First-principles data

| compound | space group | system | theory | remark | result |
|---|---|---|---|---|---|
| MgLaScIn | F-43m | neutral Sc-on-La antisite, 32-atom cell, from the pure elements | HSE06 | doubtful: it includes the strain energy of another functional's geometry | energy of formation 0.46 eV |
| La5CS4 (1 1 0) | #87 | 12.9 Å thick | HSE06 | - | theoretical energy gap 0.00 eV |